Simulation summary

Formula & Case & Method & Remark & Quadrupole coupling C_Q of ⁶⁷Zn [MHz] \\
\hline
amorphous InGaZnO4 of low density (4.75 g/cm³) & Zn atom (bonded to 4 O at 1.97 to 2.04 Å), defect-free, quenched sample 4 & r2SCAN with semicore states & such values missed their lab check; a learned potential made the glass & 11.9 \\
amorphous In-Zn oxide (In:Zn = 1:3) & Zn atom (bonded to 4 O; 3.81 Å from the defect) at interstitial H (charge -1; as H on metal; nearest metals Zn at 1.7 Å, Zn at 1.7 Å, Zn at 2.6 Å, Zn at 2.6 Å and Zn at 2.7 Å) & HSE06 on r2SCAN geometries & such values missed their lab check; a learned potential made the glass; usually not the lowest form at this charge & 22.1 \\